| formula | symmetry | functional | mean Mo-site bond distance (CN = 6) [Å] |
|---|---|---|---|
| HfMo2PtS8 | C2/m | PBEsol | 2.411 |